[DFT (r2SCAN)] hafnium niobium silicide Hf2Nb3Si4 (No. 62), (1 0 1) surface: r2SCAN energy change on adsorption of CH4 without dissociation = -0.29 eV
[DFT (r2SCAN)] neodymium nickel boride Nd3Ni7B2 (No. 194), (0001) surface: r2SCAN energy change on adsorption of CH4 without dissociation = -0.19 eV
[DFT (r2SCAN)] thulium rhodium germanide Tm2RhGe2 (No. 12), (2 0 -1) surface: r2SCAN energy change on adsorption of CH4 without dissociation = -0.23 eV
[DFT (r2SCAN)] intermetallic La5Tl2 (No. 15), (1 1 0) surface: r2SCAN energy change on adsorption of CH4 without dissociation = -0.18 eV
[DFT (r2SCAN)] indium thorium telluride InTh3Te2 (No. 63), (0 1 0) surface: r2SCAN energy change on adsorption of CH4 without dissociation = -0.12 eV
[DFT (r2SCAN)] lanthanum ruthenium germanide LaRuGe (No. 129), (0 0 1) surface: r2SCAN energy change on adsorption of CH4 without dissociation = -0.11 eV
[DFT (r2SCAN)] perovskite NdVO3, (1 1 2) surface: r2SCAN energy change on adsorption of CH4 without dissociation = -0.21 eV
[DFT (r2SCAN)] intermetallic YScRu2 (No. 225), (3 1 1) surface: r2SCAN energy change on adsorption of CH4 without dissociation = -0.18 eV